{"formula": "L10 iron palladium", "case": "dilute Mn solute", "xc": "r2SCAN", "remark": "it replaces Fe", "heat of solution at saturation [eV]": 0.39, "change of volume [Å³ per solute atom]": 2.7, "solute moment [μB]": 4.0}
{"formula": "Y5Si4", "sg": "Pnma", "case": "dilute Au solute", "xc": "r2SCAN", "remark": "it replaces Si", "heat of solution at saturation [eV]": 0.08, "change of volume [Å³ per solute atom]": 4.6}
{"formula": "Hf3AlN", "sg": "Cmcm", "case": "dilute Co solute", "xc": "r2SCAN", "remark": "it replaces Al", "heat of solution at saturation [eV]": 0.63, "change of volume [Å³ per solute atom]": -4.1, "solute moment [μB]": 1.4}
{"formula": "rock-salt tin telluride", "sg": "Fm-3m", "case": "dilute Mn solute", "xc": "r²SCAN+rVV10", "remark": "it replaces Sn", "heat of solution at saturation [eV]": 0.33, "change of volume [Å³ per solute atom]": -15.0, "solute moment [μB]": 4.5}
{"formula": "BaAg2Sn2", "sg": "I4/mmm", "case": "dilute Al solute", "xc": "r2SCAN", "remark": "it replaces Ag", "heat of solution at saturation [eV]": 0.10, "change of volume [Å³ per solute atom]": 0.3}
{"formula": "khatyrkite (copper dialuminide)", "case": "dilute Mn solute", "xc": "r2SCAN", "remark": "it replaces Cu", "heat of solution at saturation [eV]": 0.85, "change of volume [Å³ per solute atom]": 3.1, "solute moment [μB]": 2.8}
{"formula": "L12 Fe3Ga", "case": "dilute Si solute", "xc": "r2SCAN", "remark": "it replaces Ga", "heat of solution at saturation [eV]": -0.02, "change of volume [Å³ per solute atom]": -2.7, "solute moment [μB]": -0.2}
{"formula": "B1 hafnium nitride", "case": "dilute Al solute", "xc": "r2SCAN", "remark": "it replaces Hf", "heat of solution at saturation [eV]": 1.50, "change of volume [Å³ per solute atom]": -5.1}
{"formula": "tantalum nitride", "sg": "P-62m", "case": "dilute Sb solute", "xc": "r2SCAN", "remark": "it replaces Ta", "heat of solution at saturation [eV]": 3.12, "change of volume [Å³ per solute atom]": 4.1}
{"formula": "AgAu2", "sg": "Immm", "case": "dilute Hf solute", "xc": "r2SCAN", "remark": "it replaces Ag", "heat of solution at saturation [eV]": 0.65, "change of volume [Å³ per solute atom]": 2.9}
{"formula": "MoRu7", "sg": "P-6m2", "case": "dilute W solute", "xc": "r2SCAN", "remark": "it replaces Mo", "heat of solution at saturation [eV]": 0.00, "change of volume [Å³ per solute atom]": 0.3}
{"formula": "BaNi9As5", "sg": "P63/mmc", "case": "dilute Mn solute", "xc": "r2SCAN", "remark": "it replaces Ni", "heat of solution at saturation [eV]": 0.47, "change of volume [Å³ per solute atom]": 4.9, "solute moment [μB]": 3.5}
{"formula": "Mn2CoAl", "sg": "F-43m", "case": "dilute Cu solute", "xc": "r2SCAN", "remark": "it replaces Co", "heat of solution at saturation [eV]": 0.13, "change of volume [Å³ per solute atom]": 4.9}
{"formula": "ScZrN2", "sg": "P4/mmm", "case": "dilute O on the N site", "xc": "r2SCAN", "heat of solution at saturation [eV]": 0.24, "change of volume [Å³ per solute atom]": -0.1}
{"formula": "ZrRh", "sg": "Pnma", "case": "dilute Cu solute", "xc": "r2SCAN", "remark": "it replaces Rh", "heat of solution at saturation [eV]": 0.13, "change of volume [Å³ per solute atom]": -0.5}
{"formula": "orthorhombic tungsten monoboride", "case": "dilute O on the B site", "xc": "r2SCAN", "heat of solution at saturation [eV]": 4.02, "change of volume [Å³ per solute atom]": 3.2}
{"formula": "Hf5TaC6", "sg": "C2/m", "case": "dilute Sn solute", "xc": "r2SCAN", "remark": "it replaces Ta", "heat of solution at saturation [eV]": 3.95, "change of volume [Å³ per solute atom]": 4.9}
{"formula": "LaIrSi", "sg": "P213", "case": "dilute B on the Si site", "xc": "r2SCAN", "heat of solution at saturation [eV]": 0.39, "change of volume [Å³ per solute atom]": -11.3}
{"formula": "alpha-diniobium carbide", "sg": "Pnma", "case": "dilute O on the C site", "xc": "r2SCAN", "heat of solution at saturation [eV]": 0.23, "change of volume [Å³ per solute atom]": -1.9}
{"formula": "Sc5Si3", "sg": "P63/mcm", "case": "dilute P solute", "xc": "r2SCAN", "remark": "it replaces Si", "heat of solution at saturation [eV]": 0.02, "change of volume [Å³ per solute atom]": -4.5}
{"formula": "BaMg2Ge2", "sg": "I4/mmm", "case": "dilute B on the Ge site", "xc": "r2SCAN", "heat of solution at saturation [eV]": 2.20, "change of volume [Å³ per solute atom]": -16.2}
{"formula": "Zr4CuP", "sg": "P4/mcc", "case": "dilute Sn solute", "xc": "r2SCAN", "remark": "it replaces Cu", "heat of solution at saturation [eV]": 0.36, "change of volume [Å³ per solute atom]": 11.2}
{"formula": "Ca5Ir3O12", "sg": "P-62m", "case": "dilute Y solute", "xc": "r2SCAN", "remark": "it replaces Ca", "heat of solution at saturation [eV]": 0.08, "change of volume [Å³ per solute atom]": -1.1}
{"formula": "W5Si3", "sg": "I4/mcm", "case": "dilute Ca solute", "xc": "r2SCAN", "remark": "it replaces W", "heat of solution at saturation [eV]": 2.14, "change of volume [Å³ per solute atom]": 7.5}